Simulation summary

formula; system; method; remark; result
amorphous Si28B6P4O75 (BPSG, 3 B : 2 P : 14 Si); reaction B-O + HCl → B-Cl + H-O of one molecule with one B-O bond, at one 1.37 Å bond picked for a low transition state, with the attacked B bonded to 3 O, and the leaving O to 1 B and 1 Si at an angle of 118° to the bond, with the molecule beside it, before it reacts; r2SCAN+rVV10; the glass is a bond-switching model; "Bader charge of the attacked B 2.41 e; Bader charge of the leaving O -1.61 e; Bader charge of the molecule's Cl -0.43 e; Bader charge of the transferred H 0.40 e"
amorphous SiBCN containing 8 atomic percent hydrogen (modeled as Si28B24N54C8H10); reaction B-C + HF → B-F + H-C of one molecule with one B-C bond, at one 1.59 Å bond picked for a low transition state, with the attacked B bonded to 2 N and 1 C, and the leaving C to 3 B and 1 Si at angles of 99°, 116° and 126° to the bond, before the molecule comes; r2SCAN+rVV10; the glass is a bond-switching model; "Bader charge of the attacked B 2.14 e; Bader charge of the leaving C -2.58 e"
borosilicate glass with four B to 15 Si (modelled as Si30B8O72); reaction B-O + HF → B-F + H-O of one molecule with one B-O bond, at one 1.36 Å bond picked as typical, with the attacked B bonded to 3 O, and the leaving O to 1 B and 1 Si at an angle of 143° to the bond, at the transition state; r2SCAN+rVV10; the glass is a bond-switching model; "Bader charge of the attacked B 2.44 e; Bader charge of the leaving O -1.56 e; Bader charge of the molecule's F -0.78 e; Bader charge of the transferred H 0.69 e"
amorphous sp²-bonded BN; reaction B-N + HF → B-F + H-N of one molecule with one B-N bond, at one 1.46 Å bond picked for a low transition state, with the attacked B bonded to 3 N, and the leaving N to 3 B at angles of 95° and 139° to the bond, with the molecule beside it, before it reacts; r2SCAN+rVV10; the glass is a bond-switching model; "Bader charge of the attacked B 2.28 e; Bader charge of the leaving N -2.24 e; Bader charge of the molecule's F -0.80 e; Bader charge of the transferred H 0.70 e"